formula & space group & method & result \\
\hline
Li2SrTiS4 & I-42m & r2SCAN shifted to the HSE06 gap & n$_{⊥c}$ (λ = 589 nm) 2.41; real part of the refractive index for E ∥ c at 589 nm 2.40 \\
Tl3YBi2Se6 & C2/m & r2SCAN shifted to the HSE06 gap+SOC & principal refractive index at 589 nm (axis inclined 30° to c) 4.48; refractive index n$_b$ at 589 nm 4.68; refractive index at 589 nm in a direction 12° from the a axis 4.88 \\
rubidium zinc rhodium fluoride RbZnRhF$_6$ & Imma & r2SCAN shifted to the HSE06 gap & refractive index n along [100] at λ = 589 nm 1.59; refractive index n$_b$ at 589 nm 1.64; real part of the refractive index for E ∥ c at 589 nm 1.58 \\
gold chromium oxide AuCrO$_4$ & P2$_1$/m & r2SCAN+U shifted to the HSE06 gap & refractive index n$_b$ at 589 nm 0.29; refractive index at 589 nm in a direction 45° from the a axis 2.58; principal refractive index at 589 nm (axis inclined 26° to c) 3.29 \\
strontium cobalt nitride Sr$_5$Co$_2$N$_4$ & P4/ncc & r2SCAN shifted to the HSE06 gap & n$_{⊥c}$ (λ = 589 nm) 2.36; real part of the refractive index for E ∥ c at 589 nm 2.73 \\
AlAs$_2$CsO$_7$ & P-1 & r2SCAN shifted to the HSE06 gap & refractive index at 589 nm in a direction 38° from the b axis 1.70; refractive index at 589 nm in a direction 3° from the a axis 1.70; principal refractive index at 589 nm (axis inclined 47° to c) 1.73 \\
rubidium lead bismuth bromide RbPbBiBr$_6$ & P-31c & r2SCAN+rVV10 shifted to the HSE06 gap & n$_{⊥c}$ (λ = 589 nm) 2.11; real part of the refractive index for E ∥ c at 589 nm 2.09 \\
AlO$_6$SbTh & P312 & r2SCAN shifted to the HSE06 gap & n$_{⊥c}$ (λ = 589 nm) 1.90; real part of the refractive index for E ∥ c at 589 nm 1.89 \\
thallium plutonium hafnium sulfide Tl$_3$Pu$_3$HfS$_8$ & R-3m & r2SCAN+rVV10 shifted to the HSE06 gap & n$_{⊥c}$ (λ = 589 nm) 3.26; real part of the refractive index for E ∥ c at 589 nm 2.62 \\
CePbRb2O4 & P2/m & r2SCAN shifted to the HSE06 gap & refractive index at 589 nm for light polarized nearly perpendicular to the ab plane 2.01; refractive index n$_b$ at 589 nm 2.14; refractive index at 589 nm in a direction 10° from the a axis 2.25 \\
lithium calcium fluoride LiCa$_4$F$_{10}$ & C2/m & r2SCAN shifted to the HSE06 gap & principal refractive index at 589 nm (axis inclined 28° to c) 1.45; refractive index n$_b$ at 589 nm 1.46; refractive index at 589 nm in a direction 22° from the a axis 1.65 \\
yttrium iodide YI$_2$ & R3m & r2SCAN+rVV10 shifted to the HSE06 gap & n$_{⊥c}$ (λ = 589 nm) 3.17; real part of the refractive index for E ∥ c at 589 nm 2.43 \\